- wurtzite ZnO [P63mc], (N(O)–Ga(Zn)) defect complex, charge 0, Cs symmetry, local vibrational mode: the 3rd highest of 4, mainly a stretch of Zn-N: HSE06 at r²SCAN's lattice (remark: its lab check passed, but had no case like this; may lie within the host's longitudinal optical band) mode frequency (harmonic) 610 cm-1
- *HCOOH → *COOH + *H on CH2CHCH2*-precovered Ir(211), 1.8 CH2CHCH2* nm⁻², surface cell area 1.09 nm²: harmonic transition-state theory on r²SCAN+rVV10//rev-vdW-DF2 (remark: the same calculation in rev-vdW-DF2 missed its lab check on clean surfaces' barriers; any barrier to entering the layer is left out) log10 of the unblocked reaction probability per gas-surface encounter at 300 °C (no blocking by the layer) 0.0
- SiC [F-43m], Be_Si at the Si core of the 90° Shockley partial dislocation, Burgers vector 1/6⟨112⟩, line along ⟨110⟩, glide plane (111), core structure: glide set, with the double-period reconstruction, one defect per 12.3 Å of line: HSE06 on r²SCAN geometries (remark: not checked against measurements) lowest-formation-energy charge state in the dislocation core, E_F at midgap 0.00 e, equilibrium charge state q in the bulk for E_F = E_VBM + E_g/2 -1 e, (+2/+1) transition level above the bulk valence band maximum for the defect at the dislocation core 0.91 eV, (+1/0) transition level above the bulk valence band maximum for the defect at the dislocation core 0.92 eV, 0/-1 charge-state transition energy in the bulk crystal, away from the dislocation, referenced to the bulk valence band edge 0.25 eV, -1/-2 charge-state transition energy in the bulk crystal, away from the dislocation, referenced to the bulk valence band edge 1.24 eV
- (2×1)-reconstructed Si(100) surface with each dimer atom capped by a single H, etch step H2O2(g) → H2O (near the surface, with no covalent bond to it) + O (on the site's neighbour Si and a further Si), with the surface's Si-Si parted (the first reaction of H2O2 near the C-Si back bond of (*Si)2(*SiH)CH; C in place of the reacting Si atom), 1.18 nm² surface cell: rev-vdW-DF2//r²SCAN+rVV10 (remark: not checked against measurements) initial-state adsorption energy E_ad (negative for binding) -0.37 eV, ΔE (separated reactants → product) -5.26 eV
- As-site-doped InAs (F-43m) with 5.6×10²⁰ Sb atoms per cm³ (3.12% of that sublattice), neutral dopants in a periodic supercell, lattice constants fixed at the undoped r2SCAN+rVV10 values, without SOC: r²SCAN (remark: the same calculation in HSE06 missed its lab check) calculated doping-induced change in the separation of the host-like conduction and valence band edges 0.010 eV
- a-InZnO (In:Zn = 5:1), O atom (bonded to 4 In; 3.45 Å from the defect) at an O vacancy (charge +2; the missing O was bonded to 3 In; nearest metals In at 1.9 Å, In at 2.0 Å, In at 2.2 Å, In at 3.7 Å and In at 3.9 Å): HSE06 on r²SCAN geometries (remark: such values missed their lab check; a learned potential made the glass) ¹⁷O NMR quadrupolar coupling parameter C_Q 2.76 MHz
- MoP (molybdenum phosphide) [P-6m2], oxygen diffusing interstitially, highest TS for 2D diffusion in the (001) plane, O coordination: 1 P + 2 Mo: r²SCAN net Bader charge of oxygen -1.45 e, oxygen atomic volume V from Bader partitioning 8.6 Å^3
- reaction ZrCpCl3(g) + 7/2 [AlI3]2(g) + 15/2 H2(g) → ZrAl3(s) + AlCp(g) + 3 AlClI2(g) + 15 HI(g): r²SCAN+rVV10//rev-vdW-DF2 (remark: this method missed its lab check, putting depositions too far uphill) reaction energy without zero-point or thermal corrections 19.92 eV, free energy of reaction, ΔG_r, at 200 °C and a partial pressure of 1 bar for each gas 14.09 eV, free energy of reaction, ΔG_r, at 300 °C and a partial pressure of 1 bar for each gas 13.02 eV, free energy of reaction, ΔG_r, at 400 °C and a partial pressure of 1 bar for each gas 11.97 eV
- glassy In2O3, In atom (bonded to 5 O and 1 H; to 5 O without the defect; 2.00 Å from the defect) at interstitial H (charge -1; as H on metal; nearest metals In at 1.8 Å, In at 2.0 Å, In at 3.1 Å, In at 3.2 Å and In at 3.2 Å): r²SCAN (remark: not checked against measurements; a learned potential made the glass; usually not the lowest form at this charge; without the cell's charged background, about 0.2 eV higher per unit of positive charge; with the core hole its sign may differ) initial-state chemical shift of the In 1s binding energy from its mean in the defect-free film -0.09 eV, defect-induced initial-state shift in the In 1s binding energy of the same atom -0.24 eV
- Si0.5Ge0.5(100) with an Si-OH and an Ge-H end to every dimer, on alternate sides of the row, etch step (*GeH)(*Si)2Si(OH) + HBr(g) → (*GeH)(*Si)SiBr(OH) + *SiH (HBr breaking the Si-Si back bond), initial Si coordination: O at 1.66, Si at 2.35, Si at 2.37, Ge at 2.47 Å, lateral cell area 1.22 nm²: transition-state theory on r²SCAN+rVV10 (remark: this method missed its lab check on barriers; a lower path may exist; one random arrangement of the alloy; other bonds change too) log10 of the rate of passing over the activation barrier in s⁻¹ per available site, gas reactant at 1 Torr, 25 °C -13.3, log10 of the rate of passing over the activation barrier in s⁻¹ per available site, gas reactant at 1 Torr, 250 °C -6.4, log10 of the rate of passing over the activation barrier in s⁻¹ per available site, gas reactant at 1 Torr, 600 °C -2.7, log10 of the rate coefficient in s⁻¹ for crossing the activation barrier from the adsorbed state, 25 °C -10.2, log10 of the rate coefficient in s⁻¹ for crossing the activation barrier from the adsorbed state, 250 °C -0.4, log10 of the rate coefficient in s⁻¹ for crossing the activation barrier from the adsorbed state, 600 °C 4.9
- Cu [Fm-3m], randomly placed W atoms on Cu sites, 5.8 per 100 lattice sites: r²SCAN on PBEsol geometries approx. Cu share of PDOS(E_F) 74 %, approx. W share of PDOS(E_F) 26 %
- ZnInGaO4 (zinc indium gallium oxide) [R3m], Be(Ga) defect, ordered model, q = +1, n_def = 1×10²⁰ cm⁻³, without phonon-carrier scattering: HSE06 (partly with r²SCAN force constants) + T-matrix and Boltzmann transport (remark: the same calculation in r2SCAN missed its lab check on dopants that give free carriers; the real, disordered material conducts heat much less well) mean rate of pure mass-difference scattering of phonons by defects at 0.5 THz 0.0041 ns⁻¹, mean rate of pure mass-difference scattering of phonons by defects at 1 THz 0.063 ns⁻¹, mean rate of pure mass-difference scattering of phonons by defects at 1.5 THz 0.34 ns⁻¹, mean rate of pure mass-difference scattering of phonons by defects at 2 THz 0.80 ns⁻¹, mean rate of pure mass-difference scattering of phonons by defects at 3 THz 1.1 ns⁻¹, mean rate of pure mass-difference scattering of phonons by defects at 4 THz 3.6 ns⁻¹